DFT results

InGaAl4Sb2As4 (C2/m) by r2SCAN → atomic volume 21.1 Å3/atom
Cu4GePbS4Se2 (Cm, No. 8) by PET-MAD-S 1.6 (machine-learned potential) → E_form -0.34 eV atom⁻¹